Computed values

DFT (r2SCAN) predicts that monoclinic Cd4SbI5 (Cm) has a formation energy of -0.58 eV/atom. r²SCANh gives trigonal CaMg2Bi2 (P-3m1) a formation energy of -0.74 eV/atom. r²SCAN+U predicts that CoCrVO5 (C2/c) has a formation energy of -2.09 eV/atom. DFT (r2SCAN) predicts that ScAuGa (P-62m) has a formation energy of -0.80 eV/atom.